Crystal, Symmetry, Theory, Formation energy [eV per atom]
CaSnAs2, R-3m, r2SCAN+rVV10, -0.60